We ran HSE06 on a defect pair of N incorporated on the O sublattice and S incorporated on the O sublattice in monoclinic Ga<sub>2</sub>O<sub>3</sub> (charge 0, spin 1/2, on the O site with 3 Ga at a mean 1.91 Å and the O site with 3 Ga at a mean 1.87 Å, about C1 symmetry, nucleus: O with 3 Ga at 1.84 to 1.94 Å, 3.03 Å from the atom with the most spin) (remark: this charge is never the stable one) and found that its ¹⁷O A<sub>iso</sub> is -1.89 MHz, its ¹⁷O dipolar hyperfine coupling T (A∥ = a<sub>iso</sub> + 2T) is -3.01 MHz, its ¹⁷O quadrupole coupling constant is 6.43 MHz, its asymmetry of the EFG tensor is 0.05, its net unpaired spin inside the atomic Voronoi polyhedron is 0.016 electrons and its local p-channel spin population (PAW-sphere projection) is 0.013 electrons. We ran r2SCAN + harmonic transition-state theory on rescaled RPBE geometries and vibrations on Ar migration by the interstitial mechanism in Co (Fm-3m) (ferromagnetic) (remark: not checked against measurements; the small cell strains the interstitial, raising its energy; the small cell strains the saddle, raising its energy; this functional tends to overestimate metals' moments; most of the impurity would be trapped at vacancies, so a measured diffusivity would be lower) and found that its common logarithm of the diffusion constant in m² s⁻¹ at 100 °C is -15.3, its common logarithm of the diffusion constant in m² s⁻¹ at 400 °C is -11.2, its common logarithm of the diffusion constant in m² s⁻¹ at 800 °C is -9.3, its activation energy for diffusion from the Arrhenius slope at 400 °C is 0.68 eV and its log10 of the diffusion pre-exponential factor D<sub>0</sub> (m²/s) at 400 °C is -6.1.